Simulation summary

Compound  Space group  Case  Method  Remark  Result
MnGa<sub>2</sub>Se<sub>2</sub>S<sub>2</sub>  P1, #1  -  DFT-HSE06  -  calculated band gap 3.00 eV
Ba<sub>2</sub>Au<sub>3</sub>InGe<sub>4</sub>  P-4m2, #115  -  DFT-r2SCAN  -  quadrupole coupling size (In) 164 MHz; highest NQR line (In) 27.3 MHz
LaInO3  R-3c  -  DFT-r2SCAN  -  density 7.12 g/cm³
Cs2USe3  C2/m  -  r²SCAN+rVV10  -  largest spin moment within a sphere 2.01 μB
W3MoS8  P-6m2  -  r²SCAN+rVV10  -  electrons per atom (filled shells, W 5d) 4.9; electrons per atom (filled shells, Mo 4d) 5.1; band centre from the valence band top (filled shells, Mo 4d) -3.83 eV; electrons per atom (filled shells, S 3p) 4.3; band centre from the valence band top (filled shells, S 3p) -4.17 eV
NbFe4In  F-43m  -  DFT-r2SCAN  -  absorption of a small sphere in water (400 to 700 nm) 12 μm²/μm³; absorption of a small sphere in water (700 to 1350 nm) 4.3 μm²/μm³
HfRhPtAl  I-4m2, #119  -  DFT-r2SCAN  -  calculated band gap 0.00 eV
AgNb2PS10  C2/c  -  r²SCAN+rVV10 shifted to the HSE06 gap  -  calculated onset above band gap 0.24 eV; onset of direct absorption at 10 per μm 3.12 eV; direct absorption at 589 nm 0.00 per μm; efficiency of an ideal solar cell 0.5 μm thick by direct absorption 12.7 %
LaIr<sub>4</sub>Zn  P-6m2, #187  193Ir Mössbauer spectrum  DFT-r2SCAN  -  mean isomer shift against Ir metal 0.89 mm/s
Na<sub>2</sub>CdTe<sub>2</sub>  Ibam, #72  -  r²SCAN+rVV10 shifted to the HSE06 gap  -  refractive index at long wavelengths 2.44; electronic permittivity 5.94; refractive index at 589 nm 2.72; birefringence at long wavelengths 0.081; birefringence at 589 nm 0.116; onset of direct absorption at 1 per μm 2.33 eV
Zn3FeInO6  R3m  -  r²SCAN+U  -  nearest neighbours (Fe–O) 1.90 Å; nearest neighbours (Zn–O) 1.95 Å; nearest neighbours (In–O) 2.19 Å
Ce<sub>4</sub>MgTi<sub>3</sub>O<sub>12</sub>  P-1, #2  -  r²SCAN+U  -  mean Bader basin volume (Ce) 17.0 Å³; mean Bader basin volume (Mg) 4.5 Å³; mean Bader basin volume (Ti) 7.4 Å³; mean Bader basin volume (O) 12.6 Å³
C<sub>26</sub>H<sub>24</sub>N<sub>2</sub>NiO<sub>2</sub>S<sub>4</sub>  P-1, #2  -  r²SCAN+rVV10 shifted to the HSE06 gap  -  onset of direct absorption at 1 per μm 3.55 eV; calculated onset above band gap 0.18 eV; onset of direct absorption at 10 per μm 4.04 eV; direct absorption at 589 nm 0.00 per μm; efficiency of an ideal solar cell 0.5 μm thick by direct absorption 1.2 %
Ir<sub>2</sub>Si  Pnma, #62  -  DFT-r2SCAN  metallic, and in good metals electrons carry most of the heat  electronic thermal conductivity by Wiedemann Franz at 300 K 16 W/(m K); bulk over shear modulus 2.58; longitudinal sound speed 5.20 km/s; transverse sound speed 2.63 km/s; mean sound speed 2.95 km/s; Debye temperature 369 K; minimum lattice thermal conductivity 1.0 W/(m K)
KGd<sub>2</sub>CuSe<sub>4</sub>  Cmcm, #63  -  r²SCAN+rVV10  -  shear modulus 27.8 GPa; Young's modulus 70.3 GPa; Poisson ratio 0.27; density 5.92 g/cm³; hydrostatic bulk modulus 49.8 GPa; universal anisotropy index 0.48
CsCdH  Cmcm, #63  -  r²SCAN+rVV10  -  plasma frequency 3.41 eV; rms Fermi velocity 8.55 ×10⁵ m/s; resistivity times mean free path 36.9 ×10⁻¹⁶ Ω m²; lowest plasma frequency 0.60 eV; highest plasma frequency 4.85 eV; resistivity times mean free path along best axis 18.8 ×10⁻¹⁶ Ω m²